| Crystal | System | Functional | Result |
|---|---|---|---|
| the first transition state in the aqueous cleavage of the Sc-O bond of ScCl2(H2O)-OSc(OH)2(H2O) (a cluster model of Sc2O3) by HF with H3O⁺ | 3 further explicit waters, etchant at 1 mol/L, its parts already together, a path on which the metal first binds the new group; at this point: Sc-F forms | ωB97M-V/SMD//B3LYP-D4 | Wiberg bond order (WBO) of the scandium–oxygen bond to the leaving group 0.46; IAO charge on the central Sc atom 1.20 e; intrinsic atomic orbital (IAO) charge of the departing oxygen -0.81 e; Wiberg bond index of the forming Sc–F bond 0.12 |
| transition state 2 of the aqueous-phase ScCl₂(H₂O)-OSc(OH)₂(H₂O) + HF reaction (Sc–O scission, cluster model of Sc₂O₃) | 3 further explicit waters, etchant at 1 mol/L, a path on which the metal first binds the new group; at this point: Sc-O breaks | ωB97M-V/SMD//B3LYP-D4 | Wiberg bond order (WBO) of the scandium–oxygen bond to the leaving group 0.06; IAO charge on the central Sc atom 1.21 e; intrinsic atomic orbital (IAO) charge of the departing oxygen -0.84 e |